DFT results

crystal & space group & functional & result \\
\hline
Li4Sc3PuSe8 & R-3m & DFT (r2SCAN) & distance between the nearest lithium and selenium atoms 2.71 Å; distance between the nearest scandium and selenium atoms 2.73 Å; distance between the nearest plutonium and selenium atoms 2.86 Å \\
Br$_8$LaPb$_2$Tl & P2/m & r2SCAN+rVV10 & distance between the nearest lanthanum and bromine atoms 2.93 Å; distance between the nearest lead and bromine atoms 2.94 Å; distance between the nearest thallium and bromine atoms 3.22 Å \\
MgMn2Sb4O12 & P1 & r2SCAN+U & distance between the nearest antimony and oxygen atoms 1.91 Å; distance between the nearest magnesium and oxygen atoms 2.06 Å; distance between the nearest manganese and oxygen atoms 2.06 Å \\
Br$_5$FeRb$_3$ & Ibam & r2SCAN+U+rVV10 & distance between the nearest iron and bromine atoms 2.44 Å; distance between the nearest rubidium and bromine atoms 3.35 Å \\
Au$_3$Ba$_3$Pd$_2$ & Cmcm & DFT (r2SCAN) & distance between the nearest palladium and gold atoms 2.73 Å; distance between the nearest barium and palladium atoms 3.31 Å \\
CdSc3(BO3)4 & R32 & DFT (r2SCAN) & distance between the nearest boron and oxygen atoms 1.37 Å; distance between the nearest scandium and oxygen atoms 2.07 Å; distance between the nearest cadmium and oxygen atoms 2.42 Å \\
C$_7$H$_7$N$_5$S & C2/c & r2SCAN+rVV10 & distance between the nearest hydrogen and nitrogen atoms 1.02 Å; distance between the nearest carbon and hydrogen atoms 1.08 Å; distance between the nearest carbon and nitrogen atoms 1.32 Å; shortest C–C bond length 1.38 Å; distance between the nearest carbon and sulfur atoms 1.67 Å \\
LaCo2Si & Cmcm & DFT (r2SCAN) & distance between the nearest cobalt and silicon atoms 2.29 Å; shortest Co–Co bond length 2.30 Å; distance between the nearest lanthanum and cobalt atoms 3.08 Å \\
GaIn$_2$Zn$_2$ & P4/mbm & DFT (r2SCAN) & shortest Zn–Zn bond length 2.55 Å; distance between the nearest zinc and gallium atoms 2.70 Å; distance between the nearest zinc and indium atoms 2.86 Å \\
CuNi$_3$ & P$\bar{6}$m2 & DFT (r2SCAN) & shortest Ni–Ni bond length 2.46 Å; shortest Cu–Cu bond length 2.47 Å \\
Fe$_{12}$Mg$_2$P$_7$ & Pm & DFT (r2SCAN) & distance between the nearest iron and phosphorus atoms 2.18 Å; distance between the nearest magnesium and phosphorus atoms 2.71 Å \\
B$_7$CrHo$_3$ & Cmcm & DFT (r2SCAN) & shortest B–B bond length 1.74 Å; distance between the nearest chromium and boron atoms 2.28 Å; distance between the nearest holmium and boron atoms 2.61 Å \\
Bi$_2$CaO$_5$ & Pbca & DFT (r2SCAN) & distance between the nearest bismuth and oxygen atoms 2.03 Å; distance between the nearest calcium and oxygen atoms 2.27 Å \\
Mo$_{12}$NiSi$_3$ & Pmmm & DFT (r2SCAN) & shortest Mo–Mo bond length 2.41 Å; distance between the nearest molybdenum and nickel atoms 2.72 Å; distance between the nearest molybdenum and silicon atoms 2.72 Å \\
Nd$_2$O$_6$RhSc & P2$_1$/c & DFT (r2SCAN) & distance between the nearest rhodium and oxygen atoms 2.05 Å; distance between the nearest scandium and oxygen atoms 2.07 Å; distance between the nearest neodymium and oxygen atoms 2.35 Å \\
Ni2TiSi & Cmcm & DFT (r2SCAN) & distance between the nearest nickel and silicon atoms 2.27 Å; distance between the nearest titanium and silicon atoms 2.53 Å \\
La$_4$NiTe$_3$ & Cmmm & r2SCAN+rVV10 & distance between the nearest lanthanum and nickel atoms 2.90 Å; distance between the nearest lanthanum and tellurium atoms 3.16 Å \\
CsH & Cmcm & r2SCAN+rVV10 & distance between the nearest cesium and hydrogen atoms 3.09 Å \\
As$_2$CaNi$_3$ & C2/m & DFT (r2SCAN) & distance between the nearest nickel and arsenic atoms 2.28 Å; distance between the nearest calcium and arsenic atoms 2.99 Å \\
Al$_2$Se$_3$ & Imm2 & r2SCAN+rVV10 & distance between the nearest aluminum and selenium atoms 2.31 Å \\
Au$_3$BaGa & P4/nmm & DFT (r2SCAN) & distance between the nearest gold and gallium atoms 2.49 Å; distance between the nearest barium and gold atoms 3.51 Å \\
Nb2PtAu & Cmmm & DFT (r2SCAN) & shortest Nb–Nb bond length 2.82 Å; distance between the nearest platinum and gold atoms 2.82 Å \\
NiRu2PtAl4 & R-3m & DFT (r2SCAN) & distance between the nearest nickel and aluminum atoms 2.51 Å; distance between the nearest ruthenium and aluminum atoms 2.51 Å; distance between the nearest platinum and aluminum atoms 2.59 Å \\
RbSb$_3$Se$_5$ & P2$_1$/c & r2SCAN+rVV10 & distance between the nearest antimony and selenium atoms 2.55 Å; distance between the nearest rubidium and selenium atoms 3.50 Å \\
Ag$_2$Pd$_3$Y$_2$ & C2/m & DFT (r2SCAN) & distance between the nearest palladium and silver atoms 2.76 Å; shortest Pd–Pd bond length 2.78 Å; distance between the nearest yttrium and palladium atoms 2.84 Å \\
AlAu$_4$Zn$_5$ & C2/m & DFT (r2SCAN) & distance between the nearest gold and aluminum atoms 2.65 Å; distance between the nearest gold and zinc atoms 2.65 Å; shortest Zn–Zn bond length 2.75 Å \\
LaRhAl4 & Pmma & DFT (r2SCAN) & distance between the nearest rhodium and aluminum atoms 2.36 Å; distance between the nearest lanthanum and rhodium atoms 3.05 Å \\
Ag$_9$In$_2$Mg & P4/mmm & DFT (r2SCAN) & shortest Ag–Ag bond length 2.90 Å; distance between the nearest magnesium and silver atoms 2.90 Å; distance between the nearest silver and indium atoms 2.95 Å \\
KGe2V3O9 & P63/mmc & r2SCAN+U & distance between the nearest germanium and oxygen atoms 1.74 Å; distance between the nearest vanadium and oxygen atoms 1.94 Å; distance between the nearest potassium and oxygen atoms 2.82 Å \\
Br$_6$InNaPa & P$\bar{3}$1c & r2SCAN+rVV10 & distance between the nearest protactinium and bromine atoms 2.81 Å; distance between the nearest sodium and bromine atoms 2.93 Å; distance between the nearest indium and bromine atoms 3.22 Å \\
PdSbSm & P6$_3$/mmc & DFT (r2SCAN) & distance between the nearest palladium and antimony atoms 2.63 Å; distance between the nearest samarium and antimony atoms 3.29 Å \\
C$_8$H$_{16}$Au$_2$N$_8$Zn & C2/m & r2SCAN+rVV10 & distance between the nearest nitrogen and hydrogen atoms 1.02 Å; distance between the nearest carbon and hydrogen atoms 1.09 Å; distance between the nearest carbon and nitrogen atoms 1.16 Å; distance between the nearest gold and carbon atoms 1.98 Å; distance between the nearest zinc and nitrogen atoms 2.13 Å \\